DFT results

| crystal | case | functional | remark | work function change upon coating [eV] |
|---|---|---|---|---|
| bare Cu(111) substrate | ordered monolayer of the sulfonic acid C10H5F17O3S (R-SO3H → RSO3* + ½ H2, R = 1H,1H,2H,2H-perfluorodecyl), 3.64 molecules per nm², 2 per cell | BEEF-vdW on rev-vdW-DF2 geometries | this kind of calculation missed its lab check; such changes were mostly too negative | 1.05 |